Computed values

Calculations on Co1 Ni8 (I4/mmm) with DFT-PBEsol yield a V/N of 10.4 Å³/atom.
Calculations on Al1 Cu1 Mo1 (Fmmm) with SevenNet-0 (machine-learned potential) (remark: doubtful: it relaxed to a cell whose proportions differ from the given one's by over 8%) yield a lowest optical phonon frequency at Γ (imaginary shown as negative) of 39.38 cm-1.
Calculations on Br3 Cs1 K2 (Immm) with DFT-PBEsol yield a lowest optical phonon frequency at Γ (imaginary shown as negative) of 41.78 cm-1, a mean electronic dielectric constant ε_∞ of 2.637 and a mean long-wavelength refractive index of 1.624.
With DFT-HSE06, we obtain for SnGe4Si (Imm2) (at 4.5 GPa) a length of lattice vector a of 4.012 angstrom, a b of 4.022 angstrom, a unit cell dimension c of 17.06 angstrom, a crystallographic density D_x of 5.276 g/cc, an average nearest-neighbor distance of 2.434 angstrom and a shortest bond length from Sn to its first coordination sphere of 2.523 angstrom.
With r²SCAN+D3(BJ)-ATM, we obtain for O5 Sb1 Ta1 (P4/n) a mean electronic dielectric constant ε_∞ of 4.364, a mean long-wavelength refractive index of 2.089 and a birefringence Δn (n_e − n_o) of 0.022.
Calculations on ordered HgS0.75Te0.25 (Pmn21) with DFT-PBEsol yield a B_0 of 54 GPa.
Calculations on Ni1 Ti2 W1 (Immm) with r²SCAN+rVV10 yield a density of electronic states g(E) within roughly 0.4 eV on either side of the Fermi level of 0.603 states/eV per atom.
With DFT-r2SCAN, we obtain for cubic potassium cesium antimonide (remark: without LO-TO splitting) a top zone-centre optical mode of 110 cm-1.